HSE06 + spin-orbit coupling gives holes in Cu2MgSiSe4 in I-42m a Seebeck coefficient at 300 K (doping 1e+18 per cm³) of 509 μV/K, a Seebeck coefficient at 300 K (doping 1e+19 per cm³) of 319 μV/K, a Seebeck coefficient at 300 K (doping 1e+20 per cm³) of 159 μV/K and a Seebeck coefficient at 300 K (doping 1e+21 per cm³) of 66 μV/K.
r2SCAN predicts that Rb₆RhF₁₂ in #2 has a magnetisation of 0.065 T.
r2SCAN + spin-orbit coupling predicts that HfMn₂B₂ in #139 has an orbital moments (spins along c, Mn) of 0.005 μB and an orbital moments (spins along a, Mn) of 0.015 μB.
r2SCAN + spin-orbit coupling gives MnPt₂Sn₄ in #166 an orbital moments (spins along c, Mn) of 0.014 μB and an orbital moments (spins along a, Mn) of 0.036 μB.
r2SCAN + spin-orbit coupling gives Rb2AgAsS4 in P-1 a undoped Seebeck coefficient with scattering by density of states (900 K) of -1028 μV/K.
r2SCAN+rVV10 gives a random alloy of B₀.₉₄₆Ga₀.₀₅₄N in #194 (remark: The cell didn't keep the structure that is given, since its layers have bonded to each other (one Ga-N contact between them has closed from 3.33 to 2.06 Å), so its values are those of a distorted form) a formation energy of -1.30 eV per atom.
r2SCAN gives BaPt₂Au in #166 a daylight through a 10 nm film of 44 %.
r2SCAN gives a Bi substitutional on Al in non-crystalline AlO (atomic ratio Al:O = 40:60) (averaged over sites) (remark: the same calculation in HSE06 failed its lab check; a learned potential made the glass) a transition level above valence band (+2/+1) of -0.06 eV and a transition level above valence band (+2/0) of 0.08 eV.
r2SCAN predicts that PtSnO₄ in #109 (at T = 300 K) has a lattice thermal conductivity (c) of 28 W/(m K).
r2SCAN + spin-orbit coupling predicts that LaMn6Sn4Ge2 in P6/mmm has an orbital moments (spins along c, Mn) of 0.016 μB, an orbital moments (spins along c, Ge) of 0.003 μB, an orbital moments (spins along a, La) of -0.011 μB, an orbital moments (spins along a, Mn) of 0.017 μB and an orbital moments (spins along a, Ge) of -0.001 μB.
r2SCAN+rVV10 predicts that Ba₂CuGa in #8 has a net magnetic moment of 0.03 μB per atom.
HSE06 gives the (110) surface of FeCr2Se4 in C2/m (ending in Se over Cr, from the bulk band edges) a surface electron affinity of 4.54 eV.